DFT results

SOGGA11 gives monoclinic Al₂GaIn₂BAs₆ (space group Cm) a ΔE_f of -0.20 eV per atom.
PET-OMAD-S (machine-learned potential) predicts that monoclinic Ga₃NAsSb (space group Cm) has a ΔE_f of -0.14 eV per atom.
PET-OMat-S (machine-learned potential) gives tetragonal AgSr₄ (space group I4/m) a ΔE_f of -0.10 eV per atom.
r2SCAN predicts that orthorhombic GaAuCa₂ (space group Amm2) has a ΔE_f of -0.65 eV per atom.
MACE-MPA-0 (machine-learned potential) predicts that tetragonal ordered Cd₀.₂Mg₀.₈O (space group I4̄) has a ΔE_f of -2.42 eV per atom.
SCAN predicts that Ag4Au4Sn (space group Imm2) (remark: doubtful: it includes the strain energy of another functional's geometry) has a ΔE_f of -0.05 eV per atom.
PBEsol predicts that monoclinic Cd₂SrK₂O₄ (space group C2/m) has a ΔE_f of -1.54 eV per atom.
LDA gives monoclinic TiZrHfTe₃Se₃ (space group Cm) (remark: doubtful: it includes the strain energy of another functional's geometry) a ΔE_f of -1.01 eV per atom.
r²SCAN-L predicts that hexagonal Ga₃NiIr₂Ti₃ (space group P6̄2m) (remark: doubtful: it includes the strain energy of another functional's geometry) has a ΔE_f of -0.75 eV per atom.
rev-vdW-DF2 predicts that tetragonal Al₃Ru₂Mg (space group P4/mmm) (remark: doubtful: it includes the strain energy of another functional's geometry) has a ΔE_f of -0.46 eV per atom.
PBEsol gives tetragonal ZnAcPO (space group P4/nmm) a ΔE_f of -1.88 eV per atom.
PBEsol gives orthorhombic RbH₂SeI (space group Pmma) a ΔE_f of -0.65 eV per atom.
LDA gives tetragonal AlScGe (space group I4/mmm) (remark: doubtful: it includes the strain energy of another functional's geometry) a ΔE_f of -0.66 eV per atom.
r2SCAN gives monoclinic Y₆AsSe₅ (space group C2/m) a ΔE_f of -2.03 eV per atom.
r²SCAN+SOC gives Y2AuCuSi2 (space group P-6m2) (remark: doubtful: it includes the strain energy of another functional's geometry) a ΔE_f of -0.84 eV per atom.
PET-OMat-S (machine-learned potential) predicts that rhombohedral InGeTe₂ (space group R3̄m) has a ΔE_f of -0.20 eV per atom.
MACE-MPA-0 (machine-learned potential) gives trigonal Mo₅Ta (space group P3̄m1) a ΔE_f of -0.08 eV per atom.
SevenNet-l3i5 (machine-learned potential) predicts that orthorhombic Ti₂PbO₅ (space group Pmmn) has a ΔE_f of -2.60 eV per atom.
r2SCAN predicts that tetragonal PtIrYSi₂ (space group P4/nmm) has a ΔE_f of -1.20 eV per atom.
SOGGA predicts that rhombohedral Ni₈Ti₃Sc (space group R3m) (remark: doubtful: it includes the strain energy of another functional's geometry) has a ΔE_f of -0.40 eV per atom.
OFR2 predicts that tetragonal In₂Rh (space group I4/mcm) (remark: doubtful: it includes the strain energy of another functional's geometry) has a ΔE_f of -0.37 eV per atom.
PET-OMat-S (machine-learned potential) predicts that Sc3RhNi2SiGe2 (space group Amm2) has a ΔE_f of -0.88 eV per atom.
PBEsol predicts that CdHfO3 (space group Pnma) has a ΔE_f of -2.61 eV per atom.
HSE06 predicts that cubic AcOH (space group F4̄3m) has a ΔE_f of -2.27 eV per atom.